Computed values

MACE-MPA-0 (machine-learned potential) predicts that BaSrZrTiO6 (Pm) (remark: doubtful: the cell and its end members may not have kept one structure) has an energy of mixing from BaSrTi2O6 and BaSrZr2O6 in the Amm2 structure of 19.91 meV/atom.